compound & symmetry & system & functional & remark & result \\
\hline
AlAg2InO4 & P-3m1 & - & r²SCAN & - & formation enthalpy -1.62 eV atom⁻¹ \\
CuMn3 & Pm-3m, No. 221 & constrained to the Mn3Pt lattice & optB88-vdW & - & electronic density of states near the Fermi level (within about 0.2 eV) 1.790 states/eV per atom; average Fermi velocity 1.978 10⁵ m/s; spin polarisation near the Fermi level 55.21 %; max. atomic spin moment ms 0.726 μ_B \\
Ga4HgP4S & R3m, No. 160 & - & GAM & - & calculated Eg 1.43 eV \\
AlPd5 & P4/mmm, No. 123 & - & LAK & - & calculated Eg 0.00 eV \\
AlMn2Fe2 & R-3m, No. 166 & - & r²SCAN & - & volume 13.1 A^3/atom \\
Co2AlSi2 & P-3m1 & +1.5% biaxial strain in the (10-10) plane & r²SCAN & - & lowest zone-center optical phonon frequency (negative if imaginary) 208.7 cm⁻¹ \\
ZnNiSi & Pmmm, No. 47 & - & LDA & - & electronic density of states near the Fermi level (within about 0.2 eV) 0.410 states/eV per atom; average Fermi velocity 6.588 10⁵ m/s \\
AlIrNb6 & Pm-3, No. 200 & constrained to the W6IrAl lattice & HSE06 & - & calculated Eg 0.00 eV \\
CaZnBr2 & R-3m & - & LDA & doubtful: it relaxed to a cell whose proportions differ from the given one's by over 8% & lowest zone-center optical phonon frequency (negative if imaginary) 23.70 cm⁻¹ \\
Hg3ZnTe4 & R3m, No. 160 & - & HSE06 & doubtful: it includes the strain energy of another functional's geometry & formation enthalpy -0.35 eV atom⁻¹ \\
Ga5Sb3Se3 & Pmm2 & - & PET-MAD-S 1.6 (machine-learned potential) & - & lowest zone-center optical phonon frequency (negative if imaginary) 38.16 cm⁻¹ \\
wurtzite-derived Mg2SbN3 & - & ε_[001] = -2.4%, uniaxial & PBEsol & - & lowest zone-center optical phonon frequency (negative if imaginary) 137.0 cm⁻¹; orientation-averaged phonon thermal conductivity at 300 K 35.29 W/m-K; mean κ_lat of the monoisotopic crystal at T = 300 K 36.49 W/m-K \\